Computed values

We ran optB88-vdW//rev-vdW-DF2 on Ru(c-C(CHCH₃)CHCHCHCHCH)* → Ru* + c-C(CHCH₃)CHCHCHCHCH* on Ru(0001) (remark: this method puts whole depositions too far uphill) and found that its reaction energy with each species adsorbed separately is -0.46 eV. When H loss from CH₃C(CH₂)N* to give CH₃C(CH)N* and H* on the Si-terminated (10-11) facet of hexagonal-phase MoSi₂ is calculated with RPBE//rev-vdW-DF2 (remark: not checked against measurements), the reaction energy with each species adsorbed separately is 0.01 eV.